N_O defect in a-In-Ga-O (In/Ga = 3/1), at an O site originally bonded to In at 2.06 Å, In at 2.07 Å, In at 2.10 Å; HISS (remark: a learned potential made the glass; not checked against measurements, and a related check on crystals missed; one site in one model); incorporation energy of ½N₂ into the O vacancy (initial charge 0, final charge -1, Fermi energy at the CBM, negative if exothermic) 1.06 eV; incorporation energy of ½N₂ into the O vacancy (initial charge +2, final charge -1, Fermi energy at the CBM, negative if exothermic) 1.14 eV
O-site F dopant in a-In₂O₃, at an O site originally bonded to In at 2.09 Å, In at 2.10 Å, In at 2.17 Å; HISS (remark: a learned potential made the glass; not checked against measurements; one site in one model); incorporation energy of ½F₂ into the O vacancy (initial charge 0, final charge +1, Fermi energy at the CBM, negative if exothermic) -5.18 eV; incorporation energy of ½F₂ into the O vacancy (initial charge +2, final charge +1, Fermi energy at the CBM, negative if exothermic) -4.94 eV
one F atom replacing one O atom in amorphous In-Ga-Zn oxide (In:Ga:Zn atomic ratio 5:1:6), at an O site originally bonded to Zn at 1.94 Å, Zn at 1.97 Å, Zn at 2.03 Å, In at 2.10 Å; DFT-HSE06 (remark: a learned potential made the glass; not checked against measurements; one site in one model); incorporation energy of ½F₂ into the O vacancy (initial charge 0, final charge +1, Fermi energy at the CBM, negative if exothermic) -4.91 eV; incorporation energy of ½F₂ into the O vacancy (initial charge +2, final charge +1, Fermi energy at the CBM, negative if exothermic) -4.26 eV
one Cl atom replacing one O atom in amorphous In-Ga-Zn oxide (In:Ga:Zn atomic ratio 10:1:1), at an O site originally bonded to In at 2.01 Å, In at 2.12 Å, In at 2.14 Å; HISS (remark: a learned potential made the glass; not checked against measurements; one site in one model); incorporation energy of ½Cl₂ into the O vacancy (initial charge 0, final charge +1, Fermi energy at the CBM, negative if exothermic) -1.39 eV; incorporation energy of ½Cl₂ into the O vacancy (initial charge +2, final charge +1, Fermi energy at the CBM, negative if exothermic) -2.43 eV
N_O defect in a-In-Ga-O (In/Ga = 1/5), at an O site originally bonded to Ga at 1.84 Å, Ga at 1.90 Å, Ga at 1.98 Å; HISS (remark: a learned potential made the glass; not checked against measurements, and a related check on crystals missed; one site in one model; includes a lasting rearrangement of the glass); incorporation energy of ½N₂ into the O vacancy (initial charge 0, final charge -1, Fermi energy at the CBM, negative if exothermic) -0.99 eV; incorporation energy of ½N₂ into the O vacancy (initial charge +2, final charge -1, Fermi energy at the CBM, negative if exothermic) -1.96 eV
one F atom replacing one O atom in amorphous In-Ga-Zn oxide (In:Ga:Zn atomic ratio 1:3:2), at an O site originally bonded to Ga at 1.82 Å, Zn at 1.99 Å, Zn at 2.00 Å, Zn at 2.02 Å; HISS (remark: a learned potential made the glass; not checked against measurements; one site in one model); incorporation energy of ½F₂ into the O vacancy (initial charge 0, final charge +1, Fermi energy at the CBM, negative if exothermic) -4.30 eV; incorporation energy of ½F₂ into the O vacancy (initial charge +2, final charge +1, Fermi energy at the CBM, negative if exothermic) -5.41 eV
O-site Cl dopant in a-InGaZnO₄, at an O site originally bonded to In at 2.06 Å, Zn at 2.16 Å, In at 2.21 Å, In at 2.24 Å; HISS (remark: a learned potential made the glass; not checked against measurements; one site in one model; includes a lasting rearrangement of the glass); incorporation energy of ½Cl₂ into the O vacancy (initial charge 0, final charge +1, Fermi energy at the CBM, negative if exothermic) -1.30 eV; incorporation energy of ½Cl₂ into the O vacancy (initial charge +2, final charge +1, Fermi energy at the CBM, negative if exothermic) -3.06 eV
F_O defect in a-Ga-Zn-O (Ga/Zn = 2/1), at an O site originally bonded to Ga at 1.85 Å, Ga at 1.90 Å, Ga at 1.90 Å; DFT-HSE06 (remark: a learned potential made the glass; not checked against measurements; one site in one model); incorporation energy of ½F₂ into the O vacancy (initial charge 0, final charge +1, Fermi energy at the CBM, negative if exothermic) -3.22 eV; incorporation energy of ½F₂ into the O vacancy (initial charge +2, final charge +1, Fermi energy at the CBM, negative if exothermic) -4.74 eV
F_O defect in a-In-Zn-O (In/Zn = 2/1), at an O site originally bonded to Zn at 1.89 Å, Zn at 1.98 Å, In at 2.15 Å, In at 2.18 Å; HISS (remark: a learned potential made the glass; not checked against measurements; one site in one model); incorporation energy of ½F₂ into the O vacancy (initial charge +2, final charge +1, Fermi energy at the CBM, negative if exothermic) -4.05 eV
F on O's site in amorphous In-Ga-Zn oxide (In:Ga:Zn = 1:2:1), at an O site originally bonded to Ga at 1.88 Å, Ga at 1.93 Å, Ga at 1.98 Å; HISS (remark: a learned potential made the glass; not checked against measurements; one site in one model); incorporation energy of ½F₂ into the O vacancy (initial charge 0, final charge +1, Fermi energy at the CBM, negative if exothermic) -4.83 eV; incorporation energy of ½F₂ into the O vacancy (initial charge +2, final charge +1, Fermi energy at the CBM, negative if exothermic) -4.89 eV
Cl_O defect in a-In-Ga-O (In/Ga = 1/1), at an O site originally bonded to Ga at 1.98 Å, Ga at 2.04 Å, In at 2.16 Å, In at 2.54 Å; DD-PBE0 (remark: a learned potential made the glass; not checked against measurements; one site in one model); incorporation energy of ½Cl₂ into the O vacancy (initial charge 0, final charge +1, Fermi energy at the CBM, negative if exothermic) -2.10 eV; incorporation energy of ½Cl₂ into the O vacancy (initial charge +2, final charge +1, Fermi energy at the CBM, negative if exothermic) -3.02 eV
N_O defect in a-In-Zn-O (In/Zn = 1/5), at an O site originally bonded to Zn at 2.00 Å, Zn at 2.11 Å, In at 2.15 Å, In at 2.21 Å; DD-PBE0 (remark: a learned potential made the glass; not checked against measurements, and a related check on crystals missed; one site in one model); incorporation energy of ½N₂ into the O vacancy (initial charge 0, final charge -1, Fermi energy at the CBM, negative if exothermic) 0.83 eV; incorporation energy of ½N₂ into the O vacancy (initial charge +2, final charge -1, Fermi energy at the CBM, negative if exothermic) 0.59 eV
N_O defect in a-In-Zn-O (In/Zn = 1/3), at an O site originally bonded to Zn at 2.02 Å, In at 2.11 Å, In at 2.11 Å, In at 2.45 Å; DFT-r2SCAN (remark: a learned potential made the glass; not checked against measurements, and a related check on crystals missed; one site in one model); incorporation energy of ½N₂ into the O vacancy (initial charge 0, final charge -1, Fermi energy at the CBM, negative if exothermic) 0.94 eV; incorporation energy of ½N₂ into the O vacancy (initial charge +2, final charge -1, Fermi energy at the CBM, negative if exothermic) 2.21 eV
one N atom replacing one O atom in amorphous In-Ga-Zn oxide (In:Ga:Zn atomic ratio 2:1:3), at an O site originally bonded to Zn at 1.98 Å, Zn at 2.02 Å, In at 2.07 Å, In at 2.23 Å; HISS (remark: a learned potential made the glass; not checked against measurements, and a related check on crystals missed; one site in one model); incorporation energy of ½N₂ into the O vacancy (initial charge 0, final charge -1, Fermi energy at the CBM, negative if exothermic) 0.11 eV; incorporation energy of ½N₂ into the O vacancy (initial charge +2, final charge -1, Fermi energy at the CBM, negative if exothermic) -1.80 eV
N_O defect in a-In-Zn-O (In/Zn = 5/1), at an O site originally bonded to Zn at 1.87 Å, Zn at 1.91 Å, In at 2.03 Å; HSE06 (relaxed in HSE06) (remark: a learned potential made the glass; not checked against measurements, and a related check on crystals missed; one site in one model); incorporation energy of ½N₂ into the O vacancy (initial charge 0, final charge -1, Fermi energy at the CBM, negative if exothermic) 1.71 eV; incorporation energy of ½N₂ into the O vacancy (initial charge +2, final charge -1, Fermi energy at the CBM, negative if exothermic) 2.02 eV
Cl on O's site in amorphous Ga2O3, at an O site originally bonded to Ga at 1.81 Å, Ga at 1.87 Å, Ga at 1.92 Å; DFT-r2SCAN (remark: a learned potential made the glass; not checked against measurements; one site in one model); incorporation energy of ½Cl₂ into the O vacancy (initial charge 0, final charge +1, Fermi energy at the CBM, negative if exothermic) 0.19 eV; incorporation energy of ½Cl₂ into the O vacancy (initial charge +2, final charge +1, Fermi energy at the CBM, negative if exothermic) -0.52 eV